At the DFT-r2SCAN level, ErHS (P4/nmm) shows a crystal density of 7.49 g/cm³ and a decomposition energy (negative if stable) of 86 meV per atom. According to DFT-PBE, a LaScRu<sub>4</sub>(0001) slab (P-3m1) has an E<sub>vac</sub> − E<sub>F</sub> of 2.38 eV. According to r²SCAN+rVV10, ordered CdSe<sub>0.5</sub>S<sub>0.5</sub> (Pmc2<sub>1</sub>) has an E<sub>f</sub> of -0.75 eV per atom. According to r²SCAN+D4, ZrSiTe (P4/nmm) has a calculated bandgap of 0.00 eV. At the VASP (PBEsol with hybrid band edges) level, a crystal of silicon grown at 900 °C with gallium impurities at a density of 10^19.85 cm⁻³ shows a log10 of the hole concentration in cm⁻³ of 19.85, a log10(compensating charge concentration [cm^-3]) of 16.13, a common logarithm of the solubility per cubic centimeter of 19.47 and a chemical-potential supersaturation of 0.179 eV. At the VASP (PBE, rigid bands) level, CN|Si1Ge1Si1|F at −1.2% strain with 20×10¹² holes per cm² shows a Stark-induced change in the band gap of 19 meV, a gate bias of -5.40 V and a capacitance-equivalent oxide thickness of 1.78 nm. According to our DFT code (PBEsol), SiO2: α-quartz with 1 C and 2 H added, in charge state +2, structure 0f3d4d has an energy difference ΔE with respect to the starting configuration of -3.96 eV. Experiment gives GeSe (Pnma) a density of 5.6 g/cm³ and a cohesive energy of 642 kJ/mol (heats of formation). According to r²SCAN+rVV10, alpha-germanium selenide (Pnma) has a crystal density of 5.32 g/cm³, a decomposition energy (negative if stable) of 29 meV per atom and an E<sub>coh</sub> per atom of 3.59 eV per atom. According to DFT-r2SCAN, a Ba<sub>5</sub>NiPd<sub>3</sub>Cu(0001) slab (P6<sub>3</sub>mc) (no spin) has a surface formation energy of 0.59 J m⁻². At the DFT code (r²SCAN) level, 500 °C-annealed GaP with a GaAs content of 40% and beryllium doping of 10^19.24 cm⁻³ (growth conditions: 1000 °C, anion share 0.65, 10^−2 bar hydrogen) shows a log10 of the hole concentration in cm⁻³ of 19.24, an acceptor ionization energy of 0.0316 eV and a chemical-potential supersaturation of -0.599 eV. At the DFT-r2SCAN level, monoclinic GaAlO<sub>3</sub> shows a crystal density of 4.89 g/cm³, a decomposition energy (negative if stable) of 2 meV per atom and an E<sub>coh</sub> per atom of 5.69 eV per atom. At the r²SCAN+rVV10 level, AcOF (R-3m) shows an E<sub>f</sub> of -4.18 eV per atom.